First-principles data

According to HSE, the (010) surface of PdPt3Ge2 [Pmc21] (15.2 Å film) has a calculated band gap of 0.0 eV.

According to GGA-PBEsol, HfNiP [Pnma] has a density of states within about 0.4 eV of the Fermi level of 0.492 states/eV per atom.

At the r²SCAN level, an iodine-for-bromine substitution in tetragonal Rb2SeBr4 [I4/mmm, #139] (1 out of 16) shows a substitution energy of 0.4 eV.

At the r²SCAN+rVV10 level, the hexagonal CaBSi (11-20) surface [P-6m2, #187] (8.8 Å slab) (remark: doubtful: it includes the strain energy of another functional's geometry) shows a surface energy of 1.6 J/m².